Simulation summary

one Ir adatom on O/TiN(111) (θ_O = 1 ML, O on the sites of the next N layer) was studied in r²SCAN+rVV10 (remark: the adatom is metastable, as it's lower once it enters or rearranges the surface; an idealized termination), where its adatom–O bond length (shortest) at the most stable site equals 1.94 Å, its vertical distance above the outermost atom of the clean surface, at the minimum-energy site equals 0.78 Å, its net atomic charge from Bader analysis at the most stable site equals 0.10 e and its Hirshfeld spin moment (absolute value) of the adsorbed atom at its global-minimum adsorption site equals 0.00 Bohr magnetons. Within r²SCAN+rVV10, a single Ru adatom on bare α-Al2O3(0001) (remark: functionals disagree on its spin) is found to have an adatom–O bond length (shortest) at the most stable site of 2.20 Å, a vertical distance above the outermost atom of the clean surface, at the minimum-energy site of 1.66 Å, a net atomic charge from Bader analysis at the most stable site of 0.02 e and a Hirshfeld spin moment (absolute value) of the adsorbed atom at its global-minimum adsorption site of 3.57 Bohr magnetons.